First-principles data

Calculations on rhombohedral Ca7In10 (R-3m) with r2SCAN yield a lightness (L*) of 82, a CIE a* of 0.00, a b* of 2 and a metric chroma C*_ab of 2. With r2SCAN, we obtain for hexagonal Ti4ZnC2Bi (P-6m2) an enthalpy of formation of -0.58 eV atom⁻¹.